Computed values

We ran PET-OMAD-S (machine-learned potential) on TaRh(101) surface (P4/mmm) (4.6 Å thin film) and found that its surface energy σ is 2.22 J m⁻².

When CsNaPtAs2(100) surface (Cmcm) (13.6 Å thin film) is calculated with rMS-RPBEl (remark: doubtful: it includes the strain energy of another functional's geometry), the surface energy σ is 0.25 J m⁻².

We ran PET-OMat-S (machine-learned potential) on the (10-10) surface of Ca3CuIn3Si2 (P-62m) (18.7 Å film) and found that its surface energy σ is 0.80 J m⁻².

We ran PET-MAD-S 1.6+D3(BJ) (machine-learned potential) on the (010) surface of SrTaF7 (P21/m) (10.8 Å film) and found that its surface energy σ is 0.41 J m⁻².

When WRu12(001) surface (Im-3) (7.1 Å thin film) is calculated with r2SCAN meta-GGA, the surface energy σ is 2.85 J m⁻².

We ran MACE-MPA-0 (machine-learned potential) on MgIn2Se4(101) surface (I-42m) (15.5 Å thin film) and found that its surface energy σ is 0.37 J m⁻².

When the (010) surface of Hf2MoPtSi2 (Pmc21) (15.4 Å film) is calculated with rev-vdW-DF2 (remark: doubtful: it includes the strain energy of another functional's geometry), the surface energy σ is 2.52 J m⁻².

When Mg2ZrIr3(010) surface (Cmmm) (6.7 Å thin film) is calculated with PET-OMAD-S (machine-learned potential), the surface energy σ is 2.23 J m⁻².

When CrPd2Au6(010) surface (C2/m) (7.9 Å thin film) is calculated with HSE06 hybrid DFT (remark: not the ground state; doubtful: it includes the strain energy of another functional's geometry), the surface energy σ is 1.15 J m⁻².

When Cs2VF4(100) surface (I4/mmm) (4.2 Å thin film) is calculated with r2SCAN+D3(BJ)-ATM (remark: not the ground state; doubtful: it includes the strain energy of another functional's geometry), the surface energy σ is 0.45 J m⁻².

When NbRh5(100) surface (Cmmm) (3.8 Å thin film) is calculated with HISS (remark: doubtful: it includes the strain energy of another functional's geometry), the surface energy σ is 2.90 J m⁻².

We ran r2SCAN meta-GGA on Zr5Ni2(100) surface (C2/c) (7.6 Å thin film) and found that its surface energy σ is 1.88 J m⁻².

We ran GGA-PBEsol on the (111) surface of Y6Al2C (Fm-3m) (5.5 Å film) and found that its surface energy σ is 1.11 J m⁻².

We ran PET-OMat-S (machine-learned potential) on La2YNi(110) surface (P4mm) (9.8 Å thin film) and found that its surface energy σ is 0.61 J m⁻².

We ran r2SCAN+SOC on Sc3Se2S(001) surface (Immm) (11.4 Å thin film) and found that its surface energy σ is 0.74 J m⁻².

When ordered Mg0.5Cd0.5S0.5Se0.5(100) surface (Pmn2_1) (6.2 Å thin film) is calculated with BLYP (remark: doubtful: it includes the strain energy of another functional's geometry), the surface energy σ is 0.31 J m⁻².

We ran HSE06 hybrid DFT on WAg(100) surface (Cmme) (7.9 Å thin film) (remark: doubtful: it includes the strain energy of another functional's geometry) and found that its surface energy σ is 1.80 J m⁻².

We ran HSE06 hybrid DFT on Pd5Ge(110) surface (C2/m) (13.3 Å thin film) (remark: doubtful: it includes the strain energy of another functional's geometry) and found that its surface energy σ is 1.31 J m⁻².

When AgCu3(101) surface (P4/nmm) (8.0 Å thin film) is calculated with GGA-PBEsol, the surface energy σ is 1.61 J m⁻².

When CsVSe3(110) surface (C222_1) (12.9 Å thin film) is calculated with r2SCAN+SOC (remark: doubtful: it includes the strain energy of another functional's geometry), the surface energy σ is 0.15 J m⁻².

When BaNi2Si(100) surface (Pmmn) (4.0 Å thin film) is calculated with r2SCAN meta-GGA, the surface energy σ is 1.15 J m⁻².

We ran DFT-LDA on a (010) slab of scrutinyite (PbO2) (11.9 Å thin film) (remark: doubtful: it includes the strain energy of another functional's geometry) and found that its surface energy σ is 1.34 J m⁻².

We ran r2SCAN meta-GGA on the (100) surface of HfPd2Si2 (I4/mmm) (3.9 Å film) and found that its surface energy σ is 1.67 J m⁻².

We ran r2SCAN meta-GGA on InGa2P2Sb(010) surface (Imm2) (4.1 Å thin film) and found that its surface energy σ is 0.52 J m⁻².